Computed values

Formula  Case  Method  Remark  Result
near-interfacial O_i defect in the a-HfO2/single-layer MoS2 heterostructure  0.4 Å into the monolayer MoS2 from interface 1, bonded to 3 Hf at charge +1, bonded to 3 Hf at charge -2  HISS  one site in one model; includes a wider rearrangement of the stack; the defect moves or rebonds away from this site; not converged with the cell's size; its depth differs with its charge; the same calculation in HSE06 missed its lab check  defect level (0/-2) above the valence band edge of monolayer MoS2 1.95 eV
complex of one sulfur vacancy and 2 fluorine atoms near the interface of amorphous Al2O3 on single-layer MoS2  1L-MoS2 side of interface 1, defect-interface separation 1.5 Å  HISS  one site in one model; one charge is only metastable; includes a wider rearrangement of the stack; an unsure charge correction; its depth differs with its charge; the same calculation in HSE06 missed its lab check  defect level (-1/-2) above the valence band edge of monolayer MoS2 2.17 eV
complex of one sulfur vacancy and 2 hydrogen atoms near the interface of amorphous SiO2 on single-layer MoS2  1L-MoS2 side of interface 1, defect-interface separation 1.5 Å  HSE06+D3(BJ)  one site in one model; one charge is only metastable; includes a wider rearrangement of the stack; this method missed its lab check  defect level (-1/-2) above the valence band edge of monolayer MoS2 2.42 eV